DFT results

When Hf3N in P6322, No. 182 is calculated with r²SCAN, the formation energy is -1.05 eV per atom.